compound & case & theory & remark & most stable defect charge state with the Fermi energy at the valence-band maximum of Al$_{0.25}$Ga$_{0.75}$N [e] & favored charge state under n-type-limit conditions, E$_{F}$ = E$_{C}$ of Al$_{0.25}$Ga$_{0.75}$N [e] \\
\hline
near-interface H_i at the Al$_{0.25}$Ga$_{0.75}$N(0001)/Al$_{2}$O$_{3}$ interface & in a-Al$_{2}$O$_{3}$, 4.8 Å from interface 1 with the Ga face (0001) of Al$_{0.25}$Ga$_{0.75}$N, relaxed with 1 O bond(s) at charge +1 and 1 Al bond(s) at charge -1 & HSE06 & one site in one model; shallow levels aren't counted & 1 & -1 \\
interstitial O near SiO$_{2}$ on polar Al$_{0.25}$Ga$_{0.75}$N faces & 0.5 Å into the amorphous SiO2 from interface 2, the N face, (000-1), of Al0.25Ga0.75N against SiO2, bonded to 2 Si at charge 0, bonded to 1 Ga + 1 Si at charge -2 & r²SCAN & one site in one model; shallow levels aren't counted; the defect moves or rebonds away from this site; its depth differs with its charge & 0.00 & -2 \\